crystal; space group; method; formation energy from the elements [eV/atom]
rhombohedral K2MnZr3S8 (potassium manganese zirconium sulfide); R3m; r2SCAN+rVV10; -1.68
orthorhombic CrO5P; Pnma; r2SCAN+U; -2.08